## wurtzite gallium(III) nitride [P6$_3$mc], complex formed by a Li-on-Ga substitution and a Zn-on-Ga substitution, in its lowest form at each charge
DD-r2SCAN results
remark: the pair may not be bound; not checked against measurements
ΔV$_{rel}$ (q = -2, E$_F$ = E$_V$): 4.3 Å3
V$_{rel}$ (q = -2, E$_F$ = CBM): -7.8 Å3
change in formation energy per unit tensile biaxial strain in the (001) plane for charge state -2 with the Fermi level at the valence band maximum: -41 meV/%
strain sensitivity of the defect formation energy under [100] uniaxial tensile stress, signed minimum over orientations (q = -2, Fermi level at VBM): -24 meV/%
upper limit over orientations of the formation energy vs. tensile strain slope, uniaxial stress along [100], charge -2, Fermi energy at the valence band edge: -8 meV/%

## zinc-blende indium(III) phosphide [F-43m], complex formed by a Se-on-P substitution and the H interstitial, in its lowest form at each charge
hybrid DFT (HSE06) results
relaxation volume ΔV$_{rel}$ of the 0 charge state: 10.5 Å3
slope of the defect formation energy versus biaxial strain in the (001) plane (tensile positive) for charge state 0: -42 meV/%
dE_f/dε for uniaxial stress ∥ [110] (ε > 0 in tension, q = 0, min. over orientations): -22 meV/%
strain sensitivity of the defect formation energy under [110] uniaxial tensile stress, signed maximum over orientations (q = 0): -20 meV/%

## wurtzite AlN [P63mc], Li on Al's site next to Mg on Al's site, in its lowest form at each charge
hybrid DFT (HSE06) results
remark: not checked against measurements
ΔV$_{rel}$ (q = -1, E$_F$ = E$_V$): 9.2 Å3
V$_{rel}$ (q = -1, E$_F$ = CBM): 2.2 Å3
change in formation energy per unit tensile biaxial strain in the (001) plane for charge state -1 with the Fermi level at the valence band maximum: -341 meV/%
strain sensitivity of the defect formation energy under [100] uniaxial tensile stress, signed minimum over orientations (q = -1, Fermi level at VBM): -144 meV/%
upper limit over orientations of the formation energy vs. tensile strain slope, uniaxial stress along [100], charge -1, Fermi energy at the valence band edge: -110 meV/%

## carborundum [F-43m], Se_Si at the ISF on the (111) plane, charge 0
r2SCAN (VASP) results
remark: the charge may not stay on the guest
relaxation volume at a bulk-like site far from the fault plane: 2.2 Å3